Crystal; Space group; System; Functional; Remark; Result; observed
BaTa2Se3S3; Cm; -; PBEsol; -; formation energy -1.01 eV/atom; -
Nb3W2Mo2; Fmmm; -; optPBE-vdW; -; calculated band gap 0.00 eV; -
C2 Cs1 Pt1 Rb1; P3m1; -; PBEsol; -; "C33 307.0 GPa; C44 4.78 GPa; Poisson's ratio (Hill) 0.316"; -
Y2Sb; I4/mmm; -; HSE06; -; calculated band gap 0.00 eV; -
Si (elemental silicon); C2/m; (110)-oriented surface, H-terminated 10.8 Å slab; HSE06; -; calculated band gap 2.52 eV; bulk Si (diamond, Fd-3m): band gap 1.17 eV
Cd3 S4 Se2 Zn3; P1; neutral Cd vacancy (next to 2 S and 2 Se), supercell size: 36 atoms, reference: pure elements; PBEsol+D3; doubtful: it includes the strain energy of another functional's geometry; E_form 3.82 eV; -
Ga2 N1 V3; P4₁32; P on the N site, substitution level 1/4; r²SCAN-L; doubtful: it includes the strain energy of another functional's geometry; substitution energy 1.73 eV; -
Ca1 Cu2 O3; Pmmn; Sb on the Ca site, substitution level 1/8; r2SCAN; -; "lattice parameter a 4.149 Å; b-axis length 9.980 Å; cell length c 3.601 Å; average distance from the dopant site to its 6 nearest neighbors 2.406 Å; ΔV/V (per-atom volumes) 2.201 %"; -
Ag2 Ga1 In1 Se1 Te3; P1; -; MS0; -; formation energy -0.32 eV/atom; -
S5 Se1 Zn6; C2; -; LDA; doubtful: it includes the strain energy of another functional's geometry; formation energy -0.88 eV/atom; -
Rh4SiP; R-3m; As substituting for P, 1 in 4; r²SCAN+D3(BJ)-ATM; -; substitution energy 1.11 eV; -
InAl5N5P; Cm; neutral N vacancy (site 3 of 5), 36-atom cell; PBEsol; -; density of states within about 0.4 eV of the Fermi energy 0.118 states/eV per atom; -
Lu2 O8 P1 Sb1; P-42m; -; r2SCAN; doubtful: the cell and its end members may not have kept one structure; E_mix (ref. LuPO₄ and LuSbO₄, both P4/nbm) 42.36 meV per atom; -
Bi2 Ca1 O4; C2/m; Sb on the Bi site, substitution level 1/8; r2SCAN; -; "lattice parameter a 11.16 Å; b-axis length 3.518 Å; cell length c 6.659 Å; average distance from the dopant site to its 3 nearest neighbors 2.031 Å; ΔV/V (per-atom volumes) -0.558 %"; -
CaLa6Te8; I4/mmm; neutral Ca-on-La antisite, 30-atom cell, from the pure elements; r²SCAN+SOC; doubtful: it includes the strain energy of another functional's geometry; E_form 0.02 eV; -
Ba2ScAsO6; Fm-3m; -; DD-r²SCANH; -; "calculated largest energy gap near the Fermi level 5.559 eV; calculated energy gap between occupied and unoccupied states 5.559 eV"; -
Cd1 Cl6 V2; C2/m; ultrathin sheet, 1L; HSE06; "not the ground state; doubtful"; harmonic average of the effective mass of holes over crystal directions 4.934 m₀; -
B2 Ba2 Co1 O6; C2/m; (100)-oriented surface, t_film = 12.5 Å; r2SCAN; not the ground state; maximum spin magnetic moment on a single atom 2.658 μB; -
Ti6C5; -; (110) film, about 9 Å thick, with Hf for the outermost Ti; HISS; -; density of states within about 0.2 eV of the Fermi energy 0.342 states/eV per atom; -
CrAs₂ (chromium diarsenide); C2/m; -; PBEsol; -; "lattice parameter a 8.804 Å; b-axis length 3.173 Å; cell length c 7.323 Å; density ρ 7.556 g cm⁻³; average nearest-neighbour interatomic distance 2.454 Å; lattice angle β of the conventional cell 119.8 degrees"; -
Bi1 In9 La3 Te17 Y6; P1; -; r2SCAN; -; "lattice parameter a 10.53 Å; b-axis length 10.54 Å; cell length c 13.09 Å"; -
Rh1 Ru4 Ti5; P4/mmm; (110)-oriented surface, t_film = 4.3 Å; PBEsol; -; workfunction 4.42 eV; -
1T-titanium(IV) selenide; -; Ca on the Ti site, substitution level 1/9; HSE06; doubtful: it includes the strain energy of another functional's geometry; substitution energy 1.81 eV; -
MnSn₂ (manganese distannide); I4/mcm; Ca on the Mn site, Ca doping level: 25%; LDA; -; "density of states within about 0.4 eV of the Fermi energy 0.670 states/eV per atom; spin polarization near the Fermi level -23.67 %; net spin magnetization integrated over the cell 5.67 μB; maximum spin magnetic moment on a single atom 3.059 μB"; -